Computed values

Task: estimate the r²SCAN result for Ga on Si's site next to interstitial K in alpha-quartz SiO2 [P3221] (in its lowest form at each charge) (remark: depends on the cell's size; not checked against measurements).
Answer: pressure coefficient of the energy separation from the VBM up to the (+1/0) level 25 meV/GPa and pressure coefficient of the energy separation from the (+1/0) level up to the CBM 68 meV/GPa